Calculated properties

At the r²SCAN level, AgRuGa (space group Pmmm) shows a density of 8.510 g/cm³, an average nearest-neighbour interatomic distance of 2.571 Å, a unit-cell parameter a of 2.797 Å, a unit-cell parameter b of 4.092 Å, a unit cell dimension c of 4.751 Å and a ⟨d<sub>NN</sub>⟩ (Ag site, 10-fold coordination) of 2.916 Å. At the PET-OMAD-S+D3(BJ) (machine-learned potential) level, HgZn<sub>4</sub>SeTe<sub>4</sub> (space group R3m) shows a lowest zone-centre optic mode frequency (negative when imaginary) of 16.19 1/cm. At the r²SCAN0 level, Ag<sub>2</sub>B<sub>2</sub>SeTe<sub>3</sub> (space group C2) (biaxially strained by +1.5% in the (001) plane) shows a calculated VBM–CBM gap of 2.66 eV. At the HSE level, CsRbGeBr<sub>2</sub>Cl<sub>2</sub> (space group I4mm) shows a largest normal-mode wavenumber at the simulation cell's Brillouin-zone center of 207.8 1/cm.